Computed values

formula  symmetry  system  theory  remark  result
Hf6ZnSn2  -  (10-10) film, about 13 Å thick (on the ordered crystal's own axes), with Pb for the outermost Sn  HSEsol  -  work function 4.09 eV
K3CrO8  I-42m  -  HSE  -  calculated largest Eg near the Fermi energy 3.926 eV; calculated energy gap between occupied and unoccupied states 3.926 eV; maximum local spin moment 1.414 Bohr magnetons
MnRh6Cd3In2  Cmmm, orthorhombic  -  PET-OMat-S (machine-learned potential)  -  formation energy from the elements -0.19 eV per atom
half-Heusler TiPtGe  F-43m, cubic  substitutional Mg on the Ge site (Mg_Ge), 1 in 8  HSE  doubtful: it includes the strain energy of another functional's geometry  energy of substitution 2.06 eV
Pt2Al3  P-3m1  V substituting for Al (11-fold site), 1 in 27  LDA  -  density of electronic states g(E) within roughly 0.4 eV on either side of the Fermi level 0.257 states/eV per atom; spin polarization ratio near the Fermi energy 18.05 %; total spin magnetic moment of the cell 1.166 Bohr magnetons; maximum local spin moment 1.098 Bohr magnetons
RuWO5  Pmma, orthorhombic  -  LDA  -  density of electronic states g(E) within roughly 0.4 eV on either side of the Fermi level 0.253 states/eV per atom
VW2MoSi8  P4/mmm  Sb substituting for Si (next to 5 Si, 4 V and 1 W), 1 in 32  r²SCAN  -  unit cell dimension a 3.202 Å; c-axis lattice parameter 15.67 Å; average nearest-neighbor distance at the 10-coordinate dopant site 2.673 Å; volumetric strain based on volume per atom 1.468 %
MgSc2VO6  P1, triclinic  neutral native vanadium interstitial, 30-atom cell  r²SCAN  -  total spin magnetic moment of the cell 6 Bohr magnetons; maximum local spin moment 1.550 Bohr magnetons
W4CoCuAl10  P4/mmm, tetragonal  -  HSE  -  density of electronic states g(E) within roughly 0.4 eV on either side of the Fermi level 0.111 states/eV per atom; spin polarization ratio near the Fermi energy -11.26 %; maximum local spin moment 2.000 Bohr magnetons
LiSrAs  Pnma, orthorhombic  -  B3LYP  -  calculated band gap 2.20 eV
Sn2Ge3Se2Te3  R3m, rhombohedral  -  HSE  -  calculated lowest direct bandgap 0.716 eV
AgMnSnSe4  Imma, orthorhombic  substitutional Cu on the Ag site (Cu_Ag), 1 in 4  PBEsol+DMFT  -  long-time d-shell moment in the paramagnet (maximum over sites) 3.497 Bohr magnetons; maximum equal-time d-shell moment 3.689 Bohr magnetons